Simulation summary

Formula	Space group	Case	Method	Remark	Result
rhombohedral SnSi₆C₇	R3m, No. 160	P_C (site 4 of 7), doped with 14.3% phosphorus	LDA	doubtful	total spin moment ms of the cell 0.000 μB; largest local magnetic moment (spin contribution) 0.000 μB
antiferroelectric orthorhombic HfPbO₃	-	In_Pb (4-fold site), on 1 of 8 sublattice sites	PBE	doubtful	total spin moment ms of the cell 0.999 μB
trigonal Al₃GaIn₂N₆	P3m1, No. 156	Ge_N (site 6 of 6), on 1 of 18 sublattice sites	r²SCAN+D3(BJ)-ATM	-	total spin moment ms of the cell 1 μB; largest local magnetic moment (spin contribution) 0.209 μB
vacancy-ordered double perovskite SnCs₂Cl₆	Fm-3m, No. 225	Sc_Sn, on 1 of 4 sublattice sites	r²SCAN+rVV10	doubtful: the moment doesn't fit the electron count, so bands are partly filled on this k-mesh	total spin moment ms of the cell 0.822 μB; largest local magnetic moment (spin contribution) 0.087 μB
K2ClBr	R-3m	Se substituting for Cl, 14.3% Se	revPBE+D3	-	total spin moment ms of the cell 1 μB; largest local magnetic moment (spin contribution) 0.902 μB
rhombohedral Pd₂KO₃	R-3m, No. 166	v_K×, supercell of 24 atoms	PBEsol	doubtful	total spin moment ms of the cell 0.002 μB; largest local magnetic moment (spin contribution) 0.001 μB
wurtzite AlP	P63mc	Pb substituting for Al, 1 in 18	LDA	doubtful	total spin moment ms of the cell 0.006 μB; largest local magnetic moment (spin contribution) 0.000 μB
orthorhombic AlFe₂Mn	Immm, No. 71	Pt_Fe, biaxial ε∥ = +0.75% in (100) ({110} in cubic indices), 1/16 substitution	PBEsol	-	total spin moment ms of the cell 0.053 μB; largest local magnetic moment (spin contribution) 2.276 μB